[PBEsol] Pb3SnO6 (R-3): CBM effective mass = 1.81 m_0
[r2SCAN+D3(BJ)-ATM] La6BiAsO12 (#148): CBM effective mass = 1.82 m_0